gas-phase ion-pair formation e⁻ + SeMe(OSiMe3) → Se(OSiMe3)⁻ + CH3⁺ + e⁻
functional: B2GP-PLYP-D3(BJ)//ωB97X-D3(BJ)
remark: not checked against measurements
0 K thermochemical limit for the reaction: 10.28 eV

pristine (111) facet of Ni, ordered monolayer of the carboxylic acid C11H5F17O2 (R-COOH → RCOO* + ½ H2, R = 1H,1H,2H,2H-perfluorodecyl)
functional: rev-vdW-DF2
remark: not checked against measurements; a small difference, which magnifies errors
energy change per molecule added on taking the packing density from 2.40 to 2.75 per nm² (negative if energy is released): -1.0 eV
energy change per molecule added on taking the packing density from 2.75 to 3.21 per nm² (negative if energy is released): -2.0 eV